First-principles data

We ran GGA-PBEsol on rock-salt SnSb and found that its DOS within ~0.2 eV of EF is 0.434 states/eV per atom, its ⟨vF⟩ is 13.76 10⁵ m/s, its isotropic shear modulus μ (Hill approximation) is 25.22 GPa, its Young's modulus E in the Hill approximation is 66.33 GPa, its stiffness matrix element C11 is 137.0 GPa and its stiffness matrix element C12 is 21.10 GPa.
We ran GGA-PBEsol on LiNbS3 in C2/m (at 16 GPa) and found that its DOS within ~0.2 eV of EF is 0.217 states/eV per atom and its enthalpy with the R-3c phase taken as zero is -198.6 meV atom⁻¹.
We ran GGA-PBEsol on Li4In2GaAs in R-3m, No. 166 (+1.6% [11-20] uniaxial strain) and found that its DOS within ~0.2 eV of EF is 0.285 states/eV per atom, its E_strained − E_unstrained is 0.558 meV atom⁻¹ and its stress along the uniaxial loading direction (positive for tension) is 0.631 GPa.
When Li2AgPb in F-43m, No. 216 is calculated with r²SCAN, the DOS within ~0.2 eV of EF is 0.261 states/eV per atom and the ⟨vF⟩ is 10.41 10⁵ m/s.
When CaIn2Sn in P4/mmm (on the lattice of CaSnPb2) is calculated with r²SCAN, the DOS within ~0.2 eV of EF is 0.508 states/eV per atom.
When Hf4CN3 in Pm-3m, No. 221 (biaxially strained by +1% in the (001) plane) is calculated with LDA (VWN), the DOS within ~0.2 eV of EF is 0.278 states/eV per atom.
We ran r²SCAN on Sm in P63/mmc and found that its DOS within ~0.2 eV of EF is 3.570 states/eV per atom, its ⟨vF⟩ is 1.054 10⁵ m/s, its spin polarization near the Fermi level is 64.55 % and its maximum local spin moment is 5.621 μ_B. In the lab, Sm (rhombohedral, R-3m) shows an ordered moment of 0.1 μB (for Sm).
When K2IrF6 in P-3m1, No. 164 is calculated with GGA-PBEsol, the DOS within ~0.2 eV of EF is 0.754 states/eV per atom, the spin polarization near the Fermi level is -98.43 % and the maximum local spin moment is 0.690 μ_B.
We ran optB88-vdW on ZnB4Sn in Pmmm, No. 47 (at a pressure of 4 GPa) and found that its DOS within ~0.2 eV of EF is 0.237 states/eV per atom.
We ran GGA-PBE on HfTaSi2 in R-3m, No. 166 (-1% [11-20] uniaxial strain) and found that its DOS within ~0.2 eV of EF is 0.526 states/eV per atom and its ⟨vF⟩ is 4.747 10⁵ m/s.
We ran LDA on CoAl in Cm, No. 8 (biaxially strained by +2% in the (010) plane) and found that its DOS within ~0.2 eV of EF is 0.918 states/eV per atom, its spin polarization near the Fermi level is -14.73 % and its maximum local spin moment is 0.317 μ_B.
We ran TPSS on LuNbSe4 in P-6m2 and found that its DOS within ~0.2 eV of EF is 1.056 states/eV per atom.